Relaxed structures from a DFT study of interstitial O near the interface of amorphous Al2O3 on amorphous SiO2

They can include metastable forms and reference structures, such as a clean host or a free molecule. Learned potentials proposed many of the starting structures, and made any amorphous part.

A periodic cell (Al104O297Si70, charge -2), relaxed in HSE06:
471
Lattice="11 11 0 -11 11 0 0 0 24.3453" pbc="T T T"
Al 2.099 8.752 0.034
Al 5.263 12 0.041
Al 2.41 13.832 0.031
Al 2.567 2.751 0.167
Si -3.869 7.335 0.201
Al -5.568 11.899 0.219
Al 2.415 19.4 0.159
O 2.924 6.058 0.311
O 3.923 8.808 0.292
O 0.896 12.963 0.3
O 2.85 17.255 0.252
O 1.081 1.826 0.393
Si -2.124 5.062 0.407
Si 7.082 7.452 0.363
O -6.757 8.595 0.367
O 3.976 13.125 0.47
Si -2.164 16.194 0.514
O 2.137 10.467 0.646
O -6.838 13.061 0.558
Al 5.933 15.738 0.552
Al -5.054 15.81 0.656
Al -0.448 2.728 0.838
O -8.483 10.188 0.777
Al -9.979 11.104 0.894
Al 0.493 11.306 0.891
Al -0.562 13.844 0.882
O -3.409 4.283 1.084
O -4.944 6.474 1.103
O 9.357 12.545 1.059
O 6.01 6.544 1.234
Al -1.192 7.681 1.234
O -2.95 8.239 1.238
O -3.4 15.368 1.22
O -1.382 12.37 1.324
O 8.09 8.294 1.359
Al -1.142 18.749 1.353
Al 3.652 10.13 1.549
O -1.471 5.951 1.643
O 1.701 7.992 1.595
O 5.107 11.096 1.596
O 2.468 14.669 1.601
O 2.639 3.478 1.793
O -5.816 11.09 1.813
O -1.486 17.037 1.754
O 1.935 18.943 1.82
Al 2.349 6.355 1.91
Al -6.952 9.715 1.862
O 5.372 15.017 2.03
Al 2.383 17.241 1.993
O -5.604 15.055 2.121
Al -6.809 13.844 2.246
Al 3.989 14.011 2.216
O -0.028 3.464 2.384
Al 8.433 12.217 2.432
O -0.224 14.561 2.433
O -0.582 8.44 2.636
O -10.306 10.821 2.647
O 0.499 10.778 2.617
O -5.334 8.501 2.738
O 7.446 10.792 2.717
Al -2.508 12.244 2.657
O -0.418 19.425 2.747
Al -5.516 6.739 2.844
Al -3.648 9.06 2.815
Al -3.93 4.083 2.947
O 1.188 5.47 2.895
Al 1.168 9.102 2.935
O -3.488 10.795 2.857
O 1.138 16.477 2.949
Al -0.673 5.058 2.987
Al 5.416 6.755 2.963
Al 7.419 9.059 2.964
O 3.669 6.444 3.143
O 5.829 8.409 3.091
O 3.014 9.715 3.111
Al 5.837 11.78 3.129
O -3.961 13.226 3.102
O 7.03 13.213 3.1
Al 1.433 14.676 3.073
Al -3.917 15.101 3.093
Al -0.756 16.153 3.145
O 3.789 17.284 3.148
Al 1.305 20.102 3.072
Al 1.569 3.659 3.175
O -7.897 9.713 3.369
Al -5.12 11.79 3.353
O 4.274 12.762 3.414
O -2.209 4.131 3.543
O -6.629 12.884 3.707
O -4.53 5.616 3.766
O 9.552 12.43 3.781
O -2.308 15.413 3.776
O 1.389 13.051 3.933
Al 0.213 0.905 3.967
Al 0.187 11.789 4.008
O 2.997 14.825 3.995
O -4.761 16.545 3.971
O 1.474 2.104 4.144
O -2.77 8.306 4.104
O -1.467 12.419 4.08
O -2.575 19.387 4.199
O 2.913 3.975 4.369
O -0.885 6.172 4.35
Al -0.926 7.936 4.36
Al -0.815 18.934 4.536
O 0.876 8.507 4.578
Al 3.83 10.071 4.63
O 5.473 10.803 4.577
O -0.756 17.172 4.582
Al 3.182 5.661 4.698
O -5.543 10.701 4.712
Al 3.027 13.092 4.748
Al 3.411 16.381 4.707
Al -2.079 2.724 4.837
O 0.935 19.567 4.756
Al -7.228 10.152 4.944
Al -7.901 13.277 5.067
O 2.834 11.35 5.322
O -0.071 0.11 5.548
Al -1.864 5.201 5.479
O 0.125 10.863 5.524
O -0.72 3.587 5.609
O 3.497 8.643 5.641
Al -1.646 13.37 5.569
O 4.775 15.801 5.636
Al -1.879 16.091 5.567
O -3.202 3.884 5.706
O 1.98 6.366 5.737
O -8.161 11.509 5.673
O -0.417 14.608 5.718
Al -4.805 16.92 5.839
O 2.402 17.245 5.825
Al -4.658 5.638 5.914
O 4.422 5.652 5.902
O -3.056 6.38 5.919
Al -3.321 8.123 5.854
Al 7.902 8.146 5.95
O -7.563 8.736 5.93
O -3.105 17.301 5.897
Al 1.743 8.174 6.087
O -1.255 8.393 6.146
O -3.153 9.963 6.116
O 7.788 10.049 6.104
Al 6.362 11.205 6.118
O -2.844 14.535 6.061
O -5.074 7.483 6.202
O 8.405 12.535 6.19
Al 1.823 18.985 6.159
Al -4.61 10.935 6.254
O -1.269 19.189 6.325
O 6.098 7.715 6.35
Al 9.273 10.953 6.413
O 3.218 13.641 6.422
Al -1.437 10.322 6.503
Al 1.58 11.154 6.523
O -4.703 12.602 6.523
O 5.859 12.938 6.461
Al -9.633 11.085 6.62
O -1.574 12.155 6.823
Al 4.706 8.579 6.913
O -7.597 14.051 6.93
Al 4.766 14.437 6.873
Al 7.296 13.802 7.041
O -1.061 5.583 7.097
O 5.374 10.191 7.11
Al -4.077 14.046 7.133
Al -6.385 8.243 7.186
O -5.506 9.844 7.226
O -4.942 15.57 7.195
Al -0.479 3.96 7.296
O 1.807 9.651 7.34
Al 4.303 4.614 7.433
Al 1.697 5.89 7.419
Al -0.192 15.037 7.409
O -1.196 16.464 7.359
O 6.278 15.411 7.469
Al -0.907 7.314 7.636
O 0.882 7.435 7.572
O -9.399 9.664 7.563
O 1.011 18.21 7.585
O 1.137 1.46 7.718
O 1.174 4.237 7.674
O 1.199 12.39 7.701
O 1.497 15.283 7.674
Al 2.244 16.896 7.684
Al -0.793 18.178 7.78
O 3.88 17.717 7.915
O 9.863 10.867 8.016
Al 2.484 13.836 8.13
Al 2.134 2.841 8.19
O 3.209 5.795 8.273
O -1.151 10.254 8.264
Al -0.497 12.045 8.337
O -2.541 7.862 8.382
O -1.077 2.839 8.534
O 4.147 14.587 8.54
O 4.068 8.819 8.572
O -0.867 13.872 8.621
Al -0.356 1.209 8.665
O -2.313 18.841 8.686
O 7.214 13.554 8.822
O -6.985 9.07 8.881
Al 5.577 9.993 8.876
O -3.7 14.084 8.912
Al 2.446 9.427 8.983
Al -5.426 10.042 8.97
O 7.22 10.787 9.018
O -3.792 10.954 9.013
Al -8.636 9.528 9.136
Al -2.731 9.511 9.245
O -6.472 15.159 9.334
Al 6.242 15.173 9.302
O -0.703 6.654 9.376
O -2.939 4.787 9.469
O 4.894 11.506 9.5
Al -2.44 6.455 9.554
Al 8.075 9.316 9.575
O 2.441 16.649 9.624
Al 4.118 17.256 9.598
O -6.029 11.628 9.651
O -0.512 17.49 9.658
O -4.508 8.751 9.846
Al -2.138 14.032 9.77
Al -4.812 15.19 9.805
O 1.774 2.815 9.949
Al -2.183 3.253 9.915
O 6.393 8.652 9.851
O 1.889 13.798 9.89
Al -2.325 17.394 9.861
O -5.225 5.803 9.961
O 2.404 10.88 9.979
Al 6.579 12.222 10.023
O -4.156 16.814 10.025
Al 3.36 5.31 10.109
O -8.581 11.01 10.093
O 1.971 8.14 10.206
O -0.136 11.804 10.186
O 1.57 5.519 10.31
Al -4.37 12.126 10.292
O -0.085 0.828 10.379
Al 0.583 6.984 10.488
O 1.937 19.283 10.484
O -2.539 12.542 10.664
O 8.469 12.614 10.703
O -2.01 9.913 10.809
Al 1.597 12.294 10.831
Al 2.137 15.327 10.76
O -1.96 15.459 10.79
Al 0.642 18.033 10.842
O 4.248 6.757 10.864
O 9.015 9.998 10.887
O 6.032 13.914 10.882
Al 6.203 7.316 10.988
Al 4.068 10.953 10.969
Al -9.384 12.344 10.967
O -0.88 4.008 11.108
O -2.928 7.062 11.14
O -6.727 7.279 11.052
Al -4.816 7.477 11.055
Al -6.943 11.112 11.064
Si -1.431 11.345 11.105
Si 9.513 11.456 11.215
O -4.752 13.969 11.167
Al 1.152 4.05 11.347
O -2.718 18.354 11.273
Si 3.17 7.922 11.397
O 3.916 9.295 11.553
O 5.859 11.253 11.622
Si -7.852 8.261 11.685
O 3.482 15.029 11.734
O 3.075 4.216 11.771
O -0.348 7.624 11.795
O -5.083 11.347 11.811
O 1.262 16.601 11.914
O -7.209 9.658 11.955
O 3.122 12.013 12.022
O -0.228 18.957 12.036
O -7.857 12.237 12.091
O -3.159 4.044 12.171
O 0.851 2.34 12.324
O 0.92 13.135 12.268
Si -1.797 7.313 12.364
Si 6.498 14.215 12.429
Si -1.971 15.517 12.463
Si -1.656 18.467 12.516
Si -1.619 4.392 12.558
O 2.305 7.334 12.629
O 6.143 7.815 12.664
O -4.836 8.008 12.727
O -1.139 11.62 12.661
O 0.78 5.071 12.766
O 9.879 11.721 12.764
Si -4.584 14.295 12.781
O -3.503 15.458 12.923
O -1.417 16.908 12.967
O 2.459 18.615 12.994
O -1.735 5.88 13.125
O -1.219 14.274 13.106
Si 6.119 11.407 13.21
Si -0.336 12.928 13.217
Si 3.511 4.098 13.34
O 6.826 12.871 13.301
Si 3.834 15.018 13.277
O 5.456 15.094 13.318
Si -0.336 1.986 13.416
O -2.34 8.397 13.413
Si -4.838 11.506 13.408
O -5.887 14.975 13.393
Si 1.838 17.176 13.399
O -4.097 12.955 13.547
Si 1.653 6.148 13.565
Si 3.288 12.131 13.642
O -1.208 3.304 13.664
Si -7.733 12.232 13.728
O -2.39 19.266 13.684
Si 7.001 8.538 13.803
Si -3.892 8.646 13.832
O 6.927 10.171 13.823
O -4.058 10.267 14.031
O 4.702 11.443 13.996
O 3.028 16.247 13.973
O -6.273 11.698 14.128
O 3.333 13.687 14.063
O -8.007 13.768 14.133
O 2.96 5.369 14.172
O -8.781 11.239 14.434
O 2.145 11.309 14.428
O 0.717 17.326 14.545
O 0.729 6.774 14.725
O -0.051 12.648 14.782
O 0.072 1.552 14.9
O 6.561 7.949 15.239
O -4.145 7.966 15.274
Si 1.011 11.679 15.519
Si -9.875 11.558 15.582
Si 0.117 17.449 16.041
O 0.332 10.363 16.132
O 0.449 21.22 16.108
Si 0.018 6.63 16.156
O -1.136 5.495 16.34
O -0.514 18.907 16.343
O -1.052 16.373 16.388
O -0.678 8.044 16.525
O 1.712 12.454 16.722
Si 6.798 7.865 16.817
O -9.183 12.289 16.817
Si -4.133 7.912 16.87
O 1.324 17.214 17.068
O 1.179 6.274 17.21
O -3.083 17.767 17.226
Si -0.232 20.248 17.19
Si -0.253 9.399 17.283
O 7.083 9.417 17.297
O -3.189 6.71 17.401
O 5.492 7.164 17.445
O -5.564 7.362 17.37
O -3.818 9.449 17.382
O 8.212 12.179 17.533
Si -2.126 5.528 17.637
O -2.835 12.243 17.555
Si -2.093 16.566 17.634
O 1.614 3.711 17.675
O -2.74 4.004 17.845
O 1.709 14.751 17.817
O 9.482 9.937 17.855
O -2.773 15.075 17.873
O 3.266 8.231 17.989
O -7.805 8.313 17.985
Si 8.018 10.577 17.99
Si 1.836 2.192 18.127
O -1.461 10.106 18.07
Si -2.966 10.662 18.09
Si 1.855 13.194 18.117
Si 1.828 5.213 18.215
Si 1.905 16.282 18.234
O 3.402 5.588 18.262
O 3.47 16.692 18.318
Si 4.23 6.985 18.385
Si -6.767 7.131 18.375
O 0.783 9.001 18.442
Si 8.074 13.518 18.512
Si -2.967 13.586 18.525
O 0.703 19.935 18.461
O 3.312 12.906 18.753
O -7.712 13.015 18.82
O -1.276 6.073 18.913
O -1.301 17.153 18.936
Si 2.258 8.923 19.036
Si -8.811 8.996 19.038
O 0.764 1.644 19.235
O 0.777 12.599 19.194
O 6.603 13.279 19.185
O -4.446 13.364 19.186
O 2.716 10.419 19.322
O -8.378 10.513 19.272
O 7.379 10.758 19.477
O -3.64 10.871 19.559
O 1.09 16.454 19.627
O 1.072 5.261 19.656
O -1.887 2.429 19.772
O -1.911 13.469 19.768
O 4.681 7.063 19.945
O -6.31 7.274 19.931
Si -7.65 11.802 19.893
Si 3.387 11.751 19.885
O -6.129 11.438 20.127
Si 6.425 11.927 20.089
Si -4.642 12.031 20.113
Si -0.376 5.742 20.221
O 4.908 11.428 20.155
Si -0.368 16.834 20.242
O 2.334 8.017 20.374
O 2.305 19.148 20.408
Si 0.85 12.371 20.813
Si 0.848 1.402 20.857
O -1.319 4.696 20.998
O -1.256 15.712 20.981
Si 3.628 7.392 21.137
Si -7.378 7.538 21.13
O 2.45 12.237 21.146
Si -1.414 3.124 21.172
O -8.552 12.257 21.182
Si -1.385 14.144 21.157
O -0.08 6.823 21.349
O 0.059 11.106 21.404
O -0.084 17.853 21.438
O 0.084 0.13 21.467
O 0.092 2.647 21.543
O 0.117 13.631 21.494
O 6.751 12.209 21.607
O -4.405 12.418 21.634
O 3.291 6.103 22.018
O 4.326 8.523 22.045
O 3.324 17.211 21.971
O -6.734 8.663 22.08
O -1.135 8.967 22.061
O -1.034 20 22.225
O -2.44 2.817 22.374
O -2.389 13.81 22.373
Si -0.923 10.48 22.549
Si -0.069 7.853 22.576
O -2.336 11.233 22.647
Si 10.197 10.514 22.697
Si 0.004 18.848 22.711
Si -3.289 12.522 22.778
Si 7.753 12.485 22.824
O 1.435 8.376 22.87
O 8.777 11.25 22.858
O 1.525 19.288 23.04
O 2.588 3.868 23.239
O 2.443 15.027 23.163
O 4.977 10.732 23.263
Si 3.372 16.322 23.321
Si 3.45 5.217 23.37
O -4.52 8.266 23.441
Si -5.921 9.092 23.375
Si 4.933 9.158 23.364
O -5.75 10.651 23.417
O -5.978 15.841 23.589
O 4.906 15.845 23.566
O 6.357 8.448 23.706
O -2.964 6.165 23.855
O -0.573 7.364 24.027
O -0.297 10.388 24.023
O -3.04 17.281 23.974
O 6.808 12.715 24.109
O -0.547 18.345 24.146
O -0.084 21.431 24.125
O -0.994 4.101 24.228
O -4.048 12.667 24.189
O -1.125 15.173 24.259
